First-principles data

TiMo in Cmmm, (100) surface, 14.3 Å film by PBE+rVV10L → near-Fermi-level density of states (DOS, window half-width ≈ 0.2 eV) 1.328 states/eV per atom
SnGe in P63/mmc, (10-10) surface, 10.1 Å film by r²SCAN+SOC → near-Fermi-level density of states (DOS, window half-width ≈ 0.2 eV) 0.389 states/eV per atom
Ag in Fm-3m, (001) surface, 8.1 Å film by DFT (PBEsol) → near-Fermi-level density of states (DOS, window half-width ≈ 0.2 eV) 0.266 states/eV per atom
rock-salt TiN in Fm-3m, (001) surface, 10.4 Å film by DFT (PBE) → near-Fermi-level density of states (DOS, window half-width ≈ 0.2 eV) 0.427 states/eV per atom
Cu$_{2}$MnSn intermetallic in Cmcm, (001) surface plane, slab thickness = 6.5 Å by r2SCAN meta-GGA → near-Fermi-level density of states (DOS, window half-width ≈ 0.2 eV) 0.392 states/eV per atom, largest local magnetic moment (spin contribution) 4.110 μB
dhcp Al (10$\bar{1}$0) in P6$_{3}$/mmc, slab thickness = 7.4 Å by DFT (PBE) (remark: doubtful) → near-Fermi-level density of states (DOS, window half-width ≈ 0.2 eV) 0.496 states/eV per atom
V2B3 in Cmcm, (001) surface, 10.4 Å film by DFT (PBE) → near-Fermi-level density of states (DOS, window half-width ≈ 0.2 eV) 0.470 states/eV per atom
NbMoSe$_{4}$ (niobium molybdenum selenide) in Pmmn, 2D form, 1-layer by r2SCAN meta-GGA → near-Fermi-level density of states (DOS, window half-width ≈ 0.2 eV) 0.613 states/eV per atom
ZrWC2 in P-6m2, (11-20) surface, 7.6 Å film by r2SCAN meta-GGA → near-Fermi-level density of states (DOS, window half-width ≈ 0.2 eV) 0.459 states/eV per atom
A-Ce$_{2}$O$_{3}$ (0001), slab thickness = 17.8 Å by DFT (PBEsol) → near-Fermi-level density of states (DOS, window half-width ≈ 0.2 eV) 1.743 states/eV per atom, near-E$_{F}$ spin polarization 96.67 %, largest local magnetic moment (spin contribution) 0.913 μB
HfZr intermetallic in P$\bar{6}$m2 by r2SCAN meta-GGA → near-Fermi-level density of states (DOS, window half-width ≈ 0.2 eV) 0.743 states/eV per atom, average v$_{F}$ 3.685 10⁵ m/s
CSi$_{4}$ in C2/m by DFT (PBEsol) → near-Fermi-level density of states (DOS, window half-width ≈ 0.2 eV) 0.105 states/eV per atom
Au, (111) film, about 12 Å thick, with Ni for the outermost Au by DFT (PBE) → near-Fermi-level density of states (DOS, window half-width ≈ 0.2 eV) 1.435 states/eV per atom, near-E$_{F}$ spin polarization -76.18 %, largest local magnetic moment (spin contribution) 0.699 μB
PbSi2Ge3 in Imm2, (010) surface, 18.3 Å film by DFT (PBE) → near-Fermi-level density of states (DOS, window half-width ≈ 0.2 eV) 0.170 states/eV per atom
Ta2NbN3 in P-62m, (10-10) surface, 18.0 Å film by DFT (PBE) → near-Fermi-level density of states (DOS, window half-width ≈ 0.2 eV) 0.304 states/eV per atom
delta′-NbN (10$\bar{1}$0), slab thickness = 10.3 Å by DFT (PBEsol) → near-Fermi-level density of states (DOS, window half-width ≈ 0.2 eV) 0.537 states/eV per atom
TaMo intermetallic, (010)-oriented film, ~9 Å slab cut parallel to {110} of the cubic parent structure, with Nb occupying the outermost Ta sites by DFT (PBEsol) → near-Fermi-level density of states (DOS, window half-width ≈ 0.2 eV) 0.848 states/eV per atom
VO$_{2}$ (vanadium oxide), (100)-oriented film, ca. 11 Å thick, outermost oxygen exchanged for selenium by WC → near-Fermi-level density of states (DOS, window half-width ≈ 0.2 eV) 0.468 states/eV per atom, near-E$_{F}$ spin polarization 80.35 %, largest local magnetic moment (spin contribution) 1.306 μB
HfTiN$_{2}$ (hafnium titanium nitride) in P4/mmm by DFT (PBEsol) → near-Fermi-level density of states (DOS, window half-width ≈ 0.2 eV) 0.403 states/eV per atom, average v$_{F}$ 7.454 10⁵ m/s
VSi$_{2}$ (vanadium silicide), (0001)-oriented film, film thickness ~10 Å by DFT-LDA → near-Fermi-level density of states (DOS, window half-width ≈ 0.2 eV) 0.823 states/eV per atom, near-E$_{F}$ spin polarization -3.74 %, largest local magnetic moment (spin contribution) 0.543 μB
TaNb2C3 in Immm, (010) surface, 8.9 Å film by r2SCAN meta-GGA → near-Fermi-level density of states (DOS, window half-width ≈ 0.2 eV) 0.358 states/eV per atom
LuBa$_{2}$Cu$_{3}$O$_{6}$ (lutetium barium copper oxide) in P4/mmm, (101) surface plane, slab thickness = 7.2 Å by r²SCAN+D4 → near-Fermi-level density of states (DOS, window half-width ≈ 0.2 eV) 0.404 states/eV per atom
beta-Sn (110) in I4$_{1}$/amd, slab thickness = 8.2 Å by DFT-LDA (remark: doubtful) → near-Fermi-level density of states (DOS, window half-width ≈ 0.2 eV) 0.671 states/eV per atom
β-FeB (001) in Pnma, slab thickness = 8.0 Å by DFT (PBE) → near-Fermi-level density of states (DOS, window half-width ≈ 0.2 eV) 0.646 states/eV per atom, near-E$_{F}$ spin polarization -30.16 %, largest local magnetic moment (spin contribution) 2.041 μB
LaNiSi2 in Cmcm, (001) surface, 8.2 Å film by r²SCAN+rVV10 → near-Fermi-level density of states (DOS, window half-width ≈ 0.2 eV) 0.551 states/eV per atom
HfZrNbN$_{3}$ (hafnium zirconium niobium nitride) in Imm2, (010) surface plane, slab thickness = 4.5 Å by DFT-LDA → near-Fermi-level density of states (DOS, window half-width ≈ 0.2 eV) 0.458 states/eV per atom
VNbO4 in P-421m, (100) surface, 7.0 Å film by DFT (PBEsol) → near-Fermi-level density of states (DOS, window half-width ≈ 0.2 eV) 0.486 states/eV per atom, near-E$_{F}$ spin polarization 87.80 %, largest local magnetic moment (spin contribution) 1.312 μB
PbSn intermetallic in Pmma by PBE+SOC → near-Fermi-level density of states (DOS, window half-width ≈ 0.2 eV) 0.139 states/eV per atom
CoNiGeSi in P21/m, (010) surface, 4.9 Å film by DFT (PBEsol) → near-Fermi-level density of states (DOS, window half-width ≈ 0.2 eV) 0.637 states/eV per atom
TiTaSi$_{4}$ (titanium tantalum silicide) in P2/c, (001) surface plane, slab thickness = 6.2 Å by DFT (PBEsol) → near-Fermi-level density of states (DOS, window half-width ≈ 0.2 eV) 0.742 states/eV per atom
Zr$_{2}$CSe in R$\bar{3}$m by DFT (PBE) → near-Fermi-level density of states (DOS, window half-width ≈ 0.2 eV) 0.296 states/eV per atom, average v$_{F}$ 3.622 10⁵ m/s
Si$_{2}$GeSn in Pmma by DFT-LDA → near-Fermi-level density of states (DOS, window half-width ≈ 0.2 eV) 0.114 states/eV per atom